{"formula": "aqueous oxidation of the Si-B bond of SiH2(OH)-BH3⁻ (a cluster model of boron-doped silicon) by peracetic acid", "case": "single-step oxidation in 1 M etchant, 3 extra water molecules treated explicitly", "xc": "LC-ωPBE-D3(BJ)/SMD//B3LYP-D4", "remark": "this method missed its lab check", "largest free energy barrier at 25 °C measured from the reactants or any preceding minimum [kJ mol⁻¹]": 130.2, "per-bond log10 TST rate (rate in s⁻¹) for 1 M etchant at T = 25 °C": -10.0}
{"formula": "adsorbed Mo(CH3C(CH2)(CH3)N) on Mo(111)", "xc": "rev-vdW-DF2", "adsorbate net charge from Bader charge analysis [e]": -0.90, "adsorbate-induced work function change, one adsorbate per 1.2 nm² [eV]": -0.40, "maximum harmonic vibrational wavenumber of the adsorbate [cm-1]": 3011}